Simulation summary

low quartz (silica), substitutional B on the Si site adjacent to interstitial Na, charge +1, spin 1/2, about C1 symmetry, nucleus: Na with 6 O at 2.20 to 2.62 Å, part of the defect, 2.26 Å from the atom with the most spin
functional: HSE06
remark: not fully relaxed
²³Na quadrupolar coupling constant CQ: -4.25 MHz
η_EFG: 0.82
local spin population from Voronoi analysis: -0.001 electrons
Ns↑ − Ns↓ in the atom's PAW sphere: -0.001 electrons
integrated p spin density inside the atomic PAW sphere: -0.001 electrons

silicon, Au substitutional adjacent to interstitial Na, charge -1, spin 1/2, about C1 symmetry, nucleus: Na with 9 Si at 2.52 to 2.78 Å and 1 Au at 2.57 Å, part of the defect, 2.77 Å from the atom with the most spin
functional: PBEsol on HSE06 geometries
²³Na quadrupolar coupling constant CQ: -2.99 MHz
local spin population from Voronoi analysis: 0.013 electrons